Computed values

HISS run on quartz (SiO2) (P3221), P_{Si}–C_{O} complex, net spin 1 μB at charge 0 and 0 μB at charge -1 (remark: this method missed its lab check) finished: transition level above valence band (0/-1) = 5.92 eV, transition level below conduction band (0/-1) = 3.06 eV
r²SCAN run on amorphous InGaZnO_x (In/Ga/Zn molar ratio 2/1/1), Ga atom (bonded to 5 O; 2.70 Å from the defect) at interstitial H (charge -1; as H on metal; nearest metals In at 1.8 Å, Ga at 1.9 Å, Ga at 2.7 Å, Ga at 3.2 Å and In at 3.2 Å) (remark: not checked against measurements; a learned potential made the glass; the structure isn't a minimum in HSE06; usually not the lowest form at this charge; includes a lasting rearrangement of the glass; without the cell's charged background, about 0.2 eV higher per unit of positive charge; with the core hole its sign may differ) finished: initial-state Ga 1s binding-energy shift (relative to its element's mean in the defect-free film) = 0.10 eV, initial-state Ga 1s binding-energy shift (relative to the same atom without the defect) = -0.33 eV
r2SCAN+rVV10 run on hydroxylated monoclinic HfO2(-111) slab carrying 2.3 bridging and 2.3 terminal OH groups per square nanometer, band of the O-H stretch of OH bonded to Hf (one mode per cell) at the reacting site before the step O-H* + Si2Cl6 → O-Si(SiCl3)Cl2* + HCl (SiCl3 = trichlorosilyl), 1.3 nm² cell (remark: not checked against measurements) finished: infrared intensity (per cell, field normal to the surface) = 13 km/mol
r²SCAN run on amorphous InGaZnO_x (In/Ga/Zn molar ratio 1/1/4), O atom (bonded to 1 In and 3 Zn; 2.88 Å from the defect) at an O vacancy holding one H (charge -1; as H on metal; the missing O was bonded to 1 Ga and 2 Zn; nearest metals Zn at 1.4 Å, Ga at 1.8 Å, Zn at 2.0 Å, Zn at 3.4 Å and In at 3.6 Å) (remark: such values missed their lab check; a learned potential made the glass; it may ionize in a larger cell; metals trap two of the electrons, and in HSE06 such forms are almost never as stable as charge +1) finished: quadrupole coupling C_Q of ¹⁷O = -2.45 MHz, field-gradient asymmetry η = 0.37